formula	symmetry	system	functional	remark	result
CsBaHgBi	F-43m	-	r²SCAN	-	mh* (harmonic average over directions) 0.373 m0
orthorhombic PtSeO4	Cmcm	at a pressure of 5 GPa	PBEsol	-	mh* (harmonic average over directions) 1.800 m0
orthorhombic Ga2In5P5As2	Imm2	-	r²SCAN	-	mh* (harmonic average over directions) 0.161 m0
BaSF	C2/m	-	TASK	doubtful	mh* (harmonic average over directions) 2.975 m0
triclinic C24H56BiI9N4	P-1	+1.5% uniaxial strain parallel to [010]	PBEsol	doubtful	mh* (harmonic average over directions) 3.080 m0
orthorhombic Na2BaGeSSe3	Cmm2	-	PBEsol	-	mh* (harmonic average over directions) 1.096 m0; energy relative to the Cm ordering 0.970 meV/atom
triclinic C18H4Cl4Sb4S4	P-1	-	r2SCAN+D3(BJ)	doubtful: the cells may differ in a second way, such as a distortion that only some of them made, so their differences needn't come from the stated change	mh* (harmonic average over directions) 2.710 m0
monoclinic Ge2H12B2N2	P21/c	at a pressure of 1 GPa	rVV10	-	mh* (harmonic average over directions) 1.245 m0
K2Li3Br5	C2/m	-	WC	-	mh* (harmonic average over directions) 1.178 m0
triclinic C20H10N2	P-1	at a pressure of 6 GPa	r2SCAN+rVV10	doubtful	mh* (harmonic average over directions) 2.043 m0
Föppl-structure lithium peroxide	-	-4.5% biaxial strain in (10-10), no Poisson relaxation	PBEsol	doubtful	mh* (harmonic average over directions) 1.803 m0
monoclinic C5H11NO2	P21/c	-	r2SCAN+D3(BJ)-ATM	doubtful	mh* (harmonic average over directions) 5.442 m0
triclinic AlGaCdSe3Te	P1	-	r²SCAN	-	mh* (harmonic average over directions) 0.422 m0; polycrystalline shear modulus in the Voigt-Reuss-Hill approximation 19.76 GPa; Hill Young's modulus EH 50.18 GPa; Poisson's ratio (Hill) 0.270; polycrystalline longitudinal elastic wave velocity vl 3.582 km/s
orthorhombic KSiO2H	Cmcm	-	PBEsol	doubtful	mh* (harmonic average over directions) 4.274 m0
triclinic C10H6Cl2N2S2	P-1	at a pressure of 3 GPa	r²SCAN	-	mh* (harmonic average over directions) 3.972 m0
Sr4Sb2O	I4mm	-	SCAN	-	mh* (harmonic average over directions) 0.312 m0
monoclinic SnSeO5	C2/c	at a pressure of 1.5 GPa	r²SCAN	doubtful	mh* (harmonic average over directions) 2.986 m0
rhombohedral magnesium hafnate	R-3	-	r²SCAN	doubtful	mh* (harmonic average over directions) 2.145 m0
monoclinic lanthanum tin lead oxide (La4SnPbO10)	P2/m	+3% uniaxial strain parallel to [010]	r²SCAN	-	mh* (harmonic average over directions) 1.895 m0; strain energy 8.526 meV/atom; stress along the uniaxial loading direction (positive for tension) 6.502 GPa
monoclinic tin hafnium bromide (SnHfBr6)	C2/m	-	SCAN	doubtful	mh* (harmonic average over directions) 0.449 m0
tetragonal Ga2S2Te	I41md	uniaxially strained by +1% along [100], zero transverse strain	HSE06	doubtful	mh* (harmonic average over directions) 1.711 m0
triclinic ordered SiS1.5Se0.5	P-1	P-1-ordered, unlike-pair fraction 50%	LDA	-	mh* (harmonic average over directions) 1.648 m0
rhombohedral CaRb2Se2O8	R-3m	-1.5% biaxial strain parallel to (0001)	GLLB-SC	-	mh* (harmonic average over directions) 4.272 m0
rhombohedral barium bismuth tantalum oxide (Ba2BiTaO6)	R-3	at a pressure of 6 GPa	rSCAN	doubtful	mh* (harmonic average over directions) 0.395 m0